wurtzite gallium mononitride, Be substitutional on Ga paired with a S substitutional on N, charge 0, Cs symmetry, local vibrational mode: the highest of 5, in a phonon gap by HSE06 at r²SCAN's lattice (remark: its lab check passed, but had no case like this) -> vibrational frequency in the harmonic approximation 470 cm⁻¹
amorphous gallium zinc oxide with an atomic Ga:Zn ratio of 5:1, O atom (neighbours Ga at 1.82 Å (which has 4 O), Ga at 1.84 Å (3 O), Ga at 1.88 Å (5 O); 2.59 Å from the defect) at an O vacancy holding two H (charge 0; as two H on metals; the missing O was bonded to 3 Ga; nearest metals Ga at 1.7 Å, Ga at 1.9 Å, Ga at 2.3 Å, Ga at 3.3 Å and Ga at 3.4 Å) by r2SCAN meta-GGA (remark: not checked against measurements; a learned potential made the glass; with the core hole its sign may differ) -> initial-state ΔBE(O 1s) vs. the O mean in the defect-free film -0.16 eV, O 1s binding energy shift without final-state effects, relative to the same atom in the absence of the defect -0.37 eV
thermal ALD of MoSi2 on Si-terminated hexagonal MoSi2(10-11) from Mo((CH3)3CN)2(N(CH3)2)2, then Si2Cl6, then H2, doses: 10 Pa for 2 s then 100 Pa for 10 s then 100 Pa for 10 s, with 5 s purges by a mean-field microkinetic model on r²SCAN+rVV10//rev-vdW-DF2 (worse than guessing on published processes) (remark: this model missed its lab check; growth from the precursor alone may be false; the model has no sink for the precursor's carbon, so any that stays limits growth; some by-products' volatility is assumed; saturation is unsure, as dense layers rebuild the surface; no growth of MoSi2, with solid Si3N4 favoured; that may be false, as this functional puts deposition too far uphill; not yet steady) -> net Mo GPC at 300 °C 0.055 atoms/nm², net Si GPC at 300 °C 0.0071 atoms/nm²
transition state for P diffusion into Co/Si-terminated CoSi2(110), phosphorus coverage 1.2 nm⁻², connecting the most favorable sites on the surface and at most 2.15 Å beneath it by rev-vdW-DF2 (remark: the saddle leads to a state with a displaced host atom) -> vertical offset of P above the highest atoms of the clean substrate -2.01 Å, P–Co NN distance 2.19 Å, P–Si NN distance 2.32 Å, net charge on phosphorus (Bader partitioning) -0.71 e
gas-phase dissociative electron attachment e⁻ + AlCl2(iPr-amd) → AlCl(iPr-amd)⁻ + Cl, iPr-amd: N,N'-diisopropylacetamidinato by PBE0-D3(BJ)//ωB97X-D3(BJ) (remark: not checked against measurements) -> thermodynamic threshold energy at 0 K 4.45 eV
α-Al2O3 in R-3c, interstitial Ru, charge +3, spin 1/2, about C1 symmetry, nucleus: Ru with 6 O at 1.93 to 2.07 Å and 1 Al at 2.26 Å, part of the defect and with the most spin by HSE06 hybrid DFT (remark: transition-metal guests' couplings missed their lab check; the orbital term is left out, and may be large) -> principal ¹⁰¹Ru hyperfine coupling constant of smallest magnitude 21.9 MHz, intermediate-magnitude principal value of the ¹⁰¹Ru hyperfine tensor 70.0 MHz, principal component of the ruthenium-101 hyperfine interaction with the greatest magnitude 144 MHz, core-polarisation contribution to A_iso(Ru-101) 21.1 MHz
(NH2 + H)/AlN(10-10) at full coverage (one NH2 atop each surface Al, one H atop each surface N), band of the rock of NH2 bonded to Al (mixed with the wag of NH2 bonded to Al; the higher in wavenumber of 2 such; one mode per cell) at the reacting site after the step N-H* + HfCl4 → N-HfCl3* + HCl, simulation cell of 0.9 nm² by HSE06-D3(BJ) (remark: not checked against measurements; this method's intensities are noisy here, and weak ones by twofold or more; the product may have lower forms) -> IR intensity per cell with the field normal to the surface 0.2 km/mol
gaseous Bi(NH2), name: amidobismuth by binary-encounter-Bethe (BEB) theory on G0W0 levels//ωB97X-D3(BJ) (remark: not checked against measurements) -> electron energy at which the ionization cross section peaks 56 eV
CaF2 in Fm-3m, Ni migration by the interstitial mechanism, path: the lowest for long-range travel, charge +2 by HSE06 hybrid DFT (remark: not checked against measurements) -> E_m 2.05 eV
Si dangling bond back-bonded to two Si and one O near the HfSiO4/Si(001) interface, 0.6 Å into the Si from interface 2, the lower (001) face of Si against HfSiO4, total charge 0, reaction: Si-H + HF → Si-F + H2 by HSE06 hybrid DFT (remark: one path at one site in one model; an end point may not be fully relaxed; more than one step, with one saddle converged; HSE06 and r2SCAN have different tops; not checked against measurements) -> reverse barrier 1.63 eV
cubic diamond (carbon), Ge at a substitutional site paired with a native C interstitial, charge -2, atom: C with 3 C at 1.32 to 1.38 Å, part of the defect by PBEsol ΔSCF on r²SCAN geometries (remark: such values missed their lab check; one k-point can split like atoms by about 0.3 eV) -> ΔBE(C 1s) vs. defect-free bulk -7.04 eV
TiSi in Pnma, Ru migration by the vacancy mechanism, on Ti's site, paired with a vacancy of Ti, axes b < c < a by RPBE on r²SCAN geometries (remark: not checked against measurements) -> E_b(solute–vacancy), with E_b > 0 for attraction 0.44 eV